With r2SCAN, we obtain for Zr2Zn7 (space group R-3m) a formation enthalpy of -0.3 eV/atom.
Calculations on PbSnS3 (space group Pnma) with r2SCAN+SOC yield a valence-band spin splitting of 0.00 meV, an α (VB spin splitting) of 0.00 eV Å, a conduction band spin-splitting energy of 0.00 meV and a conduction-band spin-splitting coefficient α of 0.00 eV Å.
Calculations on TiKI3 (space group P1) with r2SCAN+U+rVV10 yield a valence band effective density of states Nv at 300 K of 3.5e+20 per cm³, a separation of the two highest valence bands in the VBM spin channel of 0.00 eV and an energy distance to the opposite-spin VBM of 0.00 eV.
Calculations on AlZn2O2N (space group Cmc2_1) with r2SCAN shifted to the HSE06 gap yield a long-wavelength refractive index of 1.95, an ε_inf of 3.80, a RI at 589 nm of 2.00, a birefringence Δn at long wavelengths of 0.012, a Δn(589 nm) of 0.016 and an Abbe coefficient of 23.
When La0.5Ca0.5MnO3 (alloy, Pnma) is measured, the ordered moment is 2.02 μB (100 K, devitrified CE-type antiferromagnetic phase, same for Mn3+ and Mn4+, cooled in 7 T, warmed in 3 T, neutron diffraction). Calculations on Mn2LaCaO6 (space group P2_1/m) with HSE06 yield a magnitude of the largest Mn magnetic moment within atomic spheres of 3.14 μ_B.
With HSE06, we obtain for PaCe4P5 (space group I4/m) a computed electronic band gap of 0.0 eV.
With r2SCAN, we obtain for TmCu2In (space group Fm-3m) a volume-specific absorption cross-section σ_abs/V of a small sphere in H₂O (400–700 nm) of 17 μm²/μm³ and a volume-specific absorption cross-section σ_abs/V of a small sphere in H₂O (700–1350 nm) of 6.3 μm²/μm³.
With r2SCAN, we obtain for BaCaZn4 (space group Immm) a maximum ρλ over the transport axes of 20.9 ×10⁻¹⁶ Ω m².